{"formula": "RbICl2", "sg": "P63/mmc, hexagonal", "xc": "HSE06", "remark": "without LO-TO splitting", "maximum zone-center phonon frequency (no LO-TO splitting) [1/cm]": 283}